Simulation summary

Calculations on Pt9Al2Sn [P-3m1] with GGA-PBEsol yield a ρ of 17.73 g/cm³, a mean distance to the closest neighbouring atom of 2.738 Å, an a-axis lattice constant of 5.546 Å, a lattice parameter c of 6.783 Å and an average Sn-site bond length (12 nearest neighbors) of 2.794 Å.
With GGA-PBEsol, we obtain for NiRhY [P-6m2, hexagonal] (on the lattice of YNiCu) a mean distance to the closest neighbouring atom of 2.546 Å and an average Rh-site bond length (3 nearest neighbors) of 2.342 Å.
With r²SCAN, we obtain for CPSc2 [R-3m, rhombohedral] an average DOS within approximately ±0.2 eV of the Fermi level of 0.286 states/eV per atom, an average Fermi velocity of 6.613 10⁵ m/s, a direction-averaged Drude plasma frequency of 4.855 eV, an in-plane Drude plasma frequency of 5.826 eV, a direction-averaged resistivity scaling figure of merit (ρ0λ) of 15.34 10⁻¹⁶ Ω m² and a ρλ perpendicular to the c-axis of 10.89 10⁻¹⁶ Ω m².
Calculations on Co3Pt3Ni2 [Fmmm] with GGA-PBEsol yield a Poisson's ratio (Hill) of 0.293, a longitudinal sound speed in the polycrystalline material of 5.234 km s⁻¹, a transverse elastic wave velocity in the polycrystal of 2.833 km s⁻¹ and a ΘD (elastic) of 406.9 K.
With r²SCAN, we obtain for PTeTi [Immm, orthorhombic] a ρ of 6.039 g/cm³, a mean distance to the closest neighbouring atom of 2.638 Å, an a-axis lattice constant of 3.507 Å, a cell parameter along the b axis of 5.072 Å, a lattice parameter c of 12.77 Å and an average Te-site bond length (4 nearest neighbors) of 2.842 Å.
Calculations on MgO6Sc2Si [R3, rhombohedral] with GGA-PBEsol yield an atomic volume of 9.9 Å³/atom.
With r²SCAN, we obtain for Ge2PtSiSr [Fmm2, orthorhombic] an atomic volume of 19.8 Å³/atom.
With HSE, we obtain for La4Lu3ScO12 [P-1] a ρ of 7.636 g/cm³, a mean distance to the closest neighbouring atom of 2.206 Å, an a-axis lattice constant of 5.770 Å, a cell parameter along the b axis of 5.960 Å, a lattice parameter c of 8.331 Å and an avg. distance from Lu to its 6 NNs of 2.212 Å.